Calculated properties

We ran r²SCAN on a (111) film of Sr2Rh (about 8 Å thick, with Na for the outermost Sr) and found that its VBM depth below vacuum is 3.06 eV.

We ran r2SCAN+D3(BJ) on a sheet of AuAlClBr3 (space group P1) (2 layers) (remark: doubtful) and found that its VBM depth below vacuum is 6.83 eV.

When a nanosheet of ordered InTe<sub>0.5</sub>Se<sub>0.5</sub> (space group P-3m1, trigonal) (layer count 1) is calculated with rMS-RPBEl (remark: doubtful), the VBM depth below vacuum is 5.30 eV.

We ran LDA on a (010) slab of Sn<sub>2</sub>SrTe<sub>3</sub> (space group C2/m, monoclinic) (20.5 Å thick film) and found that its VBM depth below vacuum is 5.05 eV.

When a (001) slab of CdTe (space group Pnma, orthorhombic) (15.3 Å thick film) is calculated with GGA-PBEsol, the VBM depth below vacuum is 5.24 eV. In the lab, CdTe (phase not stated) shows an ionisation energy of 5.78 eV (photothreshold).

When a (100) slab of Ag<sub>2</sub>CuSe<sub>4</sub>Sn (space group I-4, tetragonal) (11.7 Å thick film) is calculated with HSE, the VBM depth below vacuum is 5.47 eV.

When a nanosheet of ClSSc (space group Pmmn, orthorhombic) (3 monolayers) is calculated with TPSS, the VBM depth below vacuum is 6.78 eV.

When a (010) slab of ordered In<sub>0.25</sub>Al<sub>0.75</sub>P (space group Cm, monoclinic) (7.9 Å thick film) is calculated with HSE, the VBM depth below vacuum is 6.18 eV.

When a sheet of 2H-VSe2 (space group P63/mmc) (2 layers) is calculated with r2SCAN+D3(BJ)-ATM, the VBM depth below vacuum is 5.59 eV.

We ran r²SCAN on a (0001) slab of ordered Si<sub>0.5</sub>Ge<sub>0.5</sub> (space group P-6m2, hexagonal) (slab thickness 6.4 Å, H-passivated) and found that its VBM depth below vacuum is 4.72 eV.

We ran PBEsol+D3(BJ) on a (010) slab of BaCd<sub>2</sub>Cs<sub>2</sub>Te<sub>4</sub> (space group C2/m, monoclinic) (7.1 Å thick film) and found that its VBM depth below vacuum is 2.96 eV.

When the (010) surface of FeNb2O6 (space group C2/m) (3.7 Å film) is calculated with GGA-PBEsol, the VBM depth below vacuum is 4.38 eV.

We ran HSE12s on a sheet of InCrS3 (space group Cmc21) (2 layers) and found that its VBM depth below vacuum is 6.81 eV.

We ran r²SCAN on a (100) slab of Na<sub>3</sub>S<sub>4</sub>Ta (space group I-42m, tetragonal) (12.3 Å thick film) and found that its VBM depth below vacuum is 5.53 eV.

When a nanosheet of Se<sub>10</sub>Sn<sub>4</sub>Ti (space group C2/m, monoclinic) (2 monolayers) is calculated with r2SCAN+D3(BJ), the VBM depth below vacuum is 6.05 eV.

We ran r2SCAN+D3(BJ) on a nanosheet of Hf<sub>2</sub>Se<sub>6</sub>Sn (space group C2/m, monoclinic) (layer count 1) and found that its VBM depth below vacuum is 6.13 eV.